Calculations on 2H-WTe₂ (P6₃/mmc) with r²SCAN yield a mean electronic permittivity of 14.40, a mean static permittivity of 15.1, a mean polar phonon of 26 meV and a mean phonon of 18 meV.
With r²SCAN, we obtain for orthorhombic SrNbO₂N (Ima2) a mean electronic permittivity of 8.19.
With r²SCAN, we obtain for monoclinic AuGeAs (C2) a mean electronic permittivity of 24.54.
With r²SCAN, we obtain for trigonal Ba₄LaTiNb₃O₁₅ (P3m1) a mean electronic permittivity of 4.91.
Calculations on orthorhombic Ge₂TeSe (Pmc2₁) with r2SCAN+rVV10 and r2SCAN yield a mean electronic permittivity of 37.27.
With r²SCAN, we obtain for hexagonal Bi(CO₃)F (P6̄2m) a mean electronic permittivity of 4.17.
In the lab, CaTiO3 (Pnma) shows an electronic permittivity of 6 (from n squared). With r²SCAN, we obtain for cubic CaTiO₃ a mean electronic permittivity of 5.58.
With r2SCAN+rVV10 and r2SCAN, we obtain for HgZnSe2 (P-4m2) a mean electronic permittivity of 9.16.
With r²SCAN, we obtain for MgTiMoO6 (P42nm) a mean electronic permittivity of 6.59.
With r²SCAN, we obtain for tetragonal In₃AlSb₄ (I4̄2m) a mean electronic permittivity of 13.30, a mean static permittivity of 15.2, a mean polar phonon of 23 meV and a mean phonon of 17 meV.
In the lab, BN (P63/mmc) shows an electronic permittivity of 4.95 (hexagonal, along a). With r2SCAN+rVV10 and r2SCAN, we obtain for hexagonal BN (P6₃/mmc) a mean electronic permittivity of 3.64.
With r²SCAN, we obtain for tetragonal CsMgAs (P4/nmm) a mean electronic permittivity of 6.30, a mean static permittivity of 10.8, a mean polar phonon of 22 meV and a mean phonon of 18 meV.